DFT results

CHGNet 0.3.0 (machine-learned potential) gives rock-salt GaAs in Fm-3m a Voigt–Reuss–Hill shear modulus of 9.27 GPa, a modulus of elasticity (Hill average) of 26.00 GPa, a total energy per atom referenced to the zinc-blende (B3) structure of 182.7 meV/atom, a ν (Hill average) of 0.402, a v<sub>L</sub> (polycrystal) of 3.075 km/s and a transverse acoustic velocity v<sub>T</sub> in polycrystalline form of 1.245 km/s. When GaAs (F-43m) is measured, the Young's modulus is 117 GPa, the longitudinal speed of sound is 5.2 km/s (293 K) and the transverse speed of sound is 3.35 km/s (300 K). When GaAs (phase not stated) is measured, the shear modulus is 46.6 GPa (isotropic average). When GaAs (sphalerite, F-43m) is measured, the Poisson's ratio is 0.29. LDA (VWN) predicts that Zn2BiBr in R3m has a N(E) within ~0.2 eV of E<sub>F</sub> of 0.172 states/eV per atom. GGA-PBEsol gives NaCuCr2F8 in Immm a V/N of 12.4 Å3/atom. LDA gives Zn6STe5 in Cm a hole conductivity effective mass (directional harmonic mean) of 0.196 m0. WC gives Hf3VO8 in C2/m a maximum atom-resolved spin moment of 0.968 μB. GGA-PBE predicts that magnesium germanium nitride in R-3m (under biaxial strain of +1% in the (0001) plane) has an average high-frequency dielectric constant of 6.265, a directionally averaged long-wavelength refractive index of 2.503 and a Δn (n<sub>e</sub> − n<sub>o</sub>) of -0.221. GGA-PBEsol predicts that ordered Sn<sub>0.5</sub>Si<sub>0.5</sub>Ge<sub>4</sub>C in Cm (under biaxial strain of +1.6% in the (010) plane) has a first-shell Si bond distance (max.) of 1.902 angstrom and a strain component in the direction normal to (010) of -0.894 %. MACE-MPA-0 (machine-learned potential) predicts that AuPd<sub>3</sub>Sn<sub>4</sub> in C2/m has a V/N of 21.5 Å3/atom. PET-OMat-S (machine-learned potential) predicts that Cu<sub>3</sub>NiSb<sub>3</sub>As<sub>5</sub> in Pm has a Voigt–Reuss–Hill shear modulus of 25.81 GPa and a modulus of elasticity (Hill average) of 70.29 GPa. GW (G0W0 from PBE) gives ordered Sn<sub>0.5</sub>Si<sub>0.5</sub>C in P-4m2 (under biaxial strain of +0.8% in the (001) plane) a calculated smallest valence-to-conduction band gap at the same k-point of 2.565 eV. GGA-PBE predicts that Ta3Co8Al in R3m has an enthalpy of formation of -0.24 eV/atom. LDA predicts that ordered PbZr<sub>0.5</sub>Ti<sub>0.5</sub>O<sub>3</sub> in P4/mmm (remark: doubtful) has a hole conductivity effective mass (directional harmonic mean) of 1.628 m0. MEAM (force field) predicts that rock-salt titanium nitride (uniaxial ε_[001] = +2%, ε<sub>⊥</sub> = 0) (remark: without LO-TO splitting) has an ω<sub>max</sub>(Γ) of 551 cm-1. GGA-PBEsol gives ordered Ta<sub>0.5</sub>Nb<sub>0.5</sub>N in P-6m2 a bulk modulus K of 351 GPa. PBE+D3(BJ) gives Mo2SeTe3 in P3m1 (+0.75% biaxial strain in the (0001) plane) a hole conductivity effective mass (directional harmonic mean) of 1.366 m0, a strain energy per atom of 1.264 meV/atom and a mean biaxial stress (tension positive) of 1.255 GPa. GGA-PBE predicts that W<sub>2</sub>MoO<sub>9</sub> in Cmmm has a unit cell dimension a of 5.416 angstrom, a lattice parameter b of 16.25 angstrom, a unit-cell parameter c of 3.829 angstrom, a ρ of 5.989 g cm⁻³, an average distance from each atom to its closest neighbor of 1.913 angstrom and a minimum first-shell coordination distance d<sub>min</sub> of W of 1.915 angstrom. PET-OMat-S (machine-learned potential) gives Sc<sub>5</sub>AlN<sub>6</sub> in C2/m (under biaxial strain of +2% in the (001) plane) a strain energy per atom of 12.29 meV/atom and a mean biaxial stress (tension positive) of 8.643 GPa. GGA-PBE predicts that W<sub>2</sub>Mo in P-3m1 (under biaxial strain of -0.75% in the (0001) plane) has a calculated bandgap of 0.00 eV. LAK gives Ag2CdPb in F-43m an enthalpy of formation of 0.13 eV/atom. PBE+U predicts that Ca<sub>3</sub>Gd<sub>2</sub>Al<sub>9</sub> in R3m has a V/N of 22.1 Å3/atom. GGA-PBE predicts that lithium phosphate in Pnma has an enthalpy of formation of -2.44 eV/atom. As measured, Li3PO4 (phase not stated) has a formation enthalpy of -2095.8 kJ/mol (298.15 K). GGA-PBEsol predicts that sodium metathioborate in P2<sub>1</sub>/c (under biaxial strain of +1.5% in the (001) plane) has a first-shell B bond distance (max.) of 1.861 angstrom and a strain component in the direction normal to (001) of -1.712 %. GGA-PBEsol predicts that Ir4ZrGa3 in Im-3m (on the lattice of Ir4AlGa3) has an average distance from each atom to its closest neighbor of 2.607 angstrom and an average nearest-neighbor distance at the 8-coordinate Zr site of 2.607 angstrom. PET-MAD-S 1.6+D3(BJ) (machine-learned potential) gives a sheet of BN an average in-plane Young's modulus of the sheet of 247.7 N/m.